{"compound": "Be2HgZn3Te6", "space_group": "Cm", "system": "Cl substituting for Te (site 6 of 6), 1 in 18", "method": "PBEsol", "calculated widest gap in the density of states around EF [eV]": 0.840, "calculated energy gap between occupied and unoccupied states [eV]": 0.000}